Compound & Space group & Case & Theory & Result \\
\hline
ScCo$_{3}$B$_{2}$ & P6/mmm & +3% uniaxial strain along [11-20] & PBEsol & density of states within about 0.2 eV of the Fermi level 0.515 states/eV per atom; energy relative to the unstrained cell 8.837 meV/atom; uniaxial stress, positive in tension 8.875 GPa \\
NbCoGe & P6$_{3}$mc & - & optB86b-vdW & density of states within about 0.2 eV of the Fermi level 0.275 states/eV per atom \\